Computed values

crystal, symmetry, case, method, remark, result, lab value
monoclinic MoW3Ge2Si6, C2/m, -, SevenNet-l3i5 (machine-learned potential), -, atomic volume 14.1 Å³/atom, -
1T-HfSe2, P-3m1, "(0001) biaxial strain, ε = +2%", MACE-MPA-0+D3(BJ) (machine-learned potential), without LO-TO splitting, ω_max(Γ) 201 1/cm, -
tetragonal FeLi2Te2, P-4m2, AFM stacking of FM (001) layers, GGA-PBE, -, magnetization M 0.00 μB per atom, -
monoclinic Mo3WN4, P2/m, -, r2SCAN+D3(BJ)-ATM, -, N(E) within ~0.2 eV of EF 0.440 states/eV per atom, -
KFeF3, P4/mmm, -, r²SCAN, doubtful, N(E) within ~0.4 eV of EF 0.683 states/eV per atom, -
monoclinic SnGeSi4N8, Pm, -, PET-OMAD-S (machine-learned potential), without LO-TO splitting, ω_max(Γ) 1039 1/cm, -
GeSb2Te4, I-4m2, at 4 GPa, WC, -, theoretical bandgap energy 0.00 eV, -
monoclinic Sn2GeSi7, Cm, -, GLLB-SC, -, conduction-band effective mass 0.27 mₑ, -
GeSi5N8, Pm, -1.5% uniaxial strain along [010], GGA-PBE, -, a 7.740 Å; b-axis lattice constant 2.911 Å; unit-cell edge length c 7.763 Å; crystallographic density Dx 3.558 g/cc; avg. NN distance rNN 1.745 Å; shortest N nearest-neighbour distance 1.723 Å, -
WMoS3Se, P3m1, -, DFT-LDA, -, conduction-band effective mass 0.53 mₑ, -
BaCuSnS4, I4mm, -, GGA-PBEsol, -, N(E) within ~0.2 eV of EF 0.659 states/eV per atom, -
Bi2RuFeO6, R3, -0.5% biaxial strain in the (0001) plane, GGA-PBEsol, -, (0001) out-of-plane strain 0.930 %, -
monoclinic In4BP5, Cm, "(001) biaxial strain, ε = +1%", GGA-PBE, doubtful: the gap is so narrow that the bands may be inverted, conduction-band effective mass 0.29 mₑ, -
rhombohedral TiMg2SiO6, R3, -, SevenNet-0 (machine-learned potential), -, lowest q = 0 optical phonon frequency ν_opt (minus sign if imaginary) 196.7 1/cm, -
rhombohedral ZnPb6Te7, R-3m, -, r²SCAN, -, conduction-band effective mass 0.14 mₑ, -
TlI, Cmcm, -, PET-OMAD-S (machine-learned potential), doubtful: it includes the strain energy of another functional's geometry, E_f -0.70 eV per atom, "formation enthalpy -124.3 kJ/mol, or -0.6441 eV/atom (298 K)"
orthorhombic AlB3N4, Pmm2, -, GGA-PBEsol, doubtful: it includes the strain energy of another functional's geometry, E_f -0.90 eV per atom, -
lithium niobite (NbLiO2), -, "(11-20) biaxial strain, ε = -0.5%", GGA-PBEsol, -, static dielectric constant κ 14.2, -
cubic Mn3Sb, Pm-3m, -, GGA-PBE, -, K0 172 GPa, -
hexagonal ReMoS2Se2, P-6m2, -, PBE+D3(BJ), -, a 3.254 Å; unit-cell edge length c 12.15 Å; crystallographic density Dx 7.511 g/cc; avg. NN distance rNN 2.457 Å, -
CuPt-ordered Ga2PAs, -, -, GFN1-xTB (tight binding), -, atomic volume 23.1 Å³/atom, -
rhombohedral NiRh, R-3m, -, WC, -, magnetization M 0.56 μB per atom, -
orthorhombic InCuSSe, I212121, "(001) biaxial strain, ε = -4.5%", MACE-MPA-0 (machine-learned potential), -, energy difference ΔE with respect to the unstrained lattice 17.95 meV/atom; average of the two in-plane principal stresses (tension taken as positive) -2.770 GPa, -
monoclinic AlGa2LuO6, Cm, -, SevenNet-l3i5 (machine-learned potential), without LO-TO splitting, ω_max(Γ) 768 1/cm, -
orthorhombic Ti6TaZrSi8, Pmm2, -, GGA-PBE, -, theoretical bandgap energy 0.00 eV, -
hexagonal Zn3LiB, P6/mmm, 9 GPa, GGA-PBEsol, doubtful, N(E) within ~0.2 eV of EF 0.228 states/eV per atom, -
C15 Al2Sc, Fd-3m, uniaxially strained by +0.75% along [111], PET-OMAD-S (machine-learned potential), -, "energy difference ΔE with respect to the unstrained lattice 0.399 meV/atom; uniaxial stress (+ tensile, − compressive) 0.970 GPa", -
monoclinic GeSb2SeTe3, Cm, "(010) biaxial strain, ε = -3%", DFT-LDA, -, energy difference ΔE with respect to the unstrained lattice 14.74 meV/atom; average of the two in-plane principal stresses (tension taken as positive) -2.881 GPa, -
rock-salt AgCl, -, "(001) biaxial strain, ε = +1%", DFT-LDA, -, static dielectric constant κ 11.9, unstrained AgCl (Fm-3m): static permittivity 12.3 (at 2 MHz)
tetragonal NbWSi4, I41/amd, -, WC, -, N(E) within ~0.4 eV of EF 0.272 states/eV per atom, -
monoclinic PtSSe, C2, -, PBE+D3(BJ), -, crystallographic density Dx 9.070 g/cc; avg. NN distance rNN 2.436 Å; a 9.599 Å; b-axis lattice constant 7.342 Å; unit-cell edge length c 7.965 Å; lattice angle β of the conventional cell 127.0 °, -
orthorhombic AlGaNSb, Pmm2, -, GGA-PBEsol, -, DOS at the Fermi level 0.312 states/eV per atom; mean carrier speed at the Fermi energy 7.708 10⁵ m/s, -